Simulation summary

- iron monoaluminide (FeAl) (Pm-3m, No. 221), in tension along [100], other stresses relaxed: DFT (r2SCAN) (remark: a lower, probably false magnetic state was set aside; run without spin, though a magnetic state lies lower at the highest stress; past the first instability in r2SCAN) shortest Fe–Fe bond length at peak stress among bonds present in the unstrained crystal 2.7 Å, d_max(Fe–Fe) at peak stress over the neighbour pairs of the undeformed lattice 3.34 Å, shortest Al–Al bond length at peak stress among bonds present in the unstrained crystal 2.7 Å, d_max(Al–Al) at peak stress over the neighbour pairs of the undeformed lattice 3.34 Å, shortest interatomic distance d(Fe–Al) at the highest stress for pairs that were neighbours before straining 2.54 Å, longest Fe-Al distance at maximum stress among pairs that are neighbours in the undeformed lattice 2.54 Å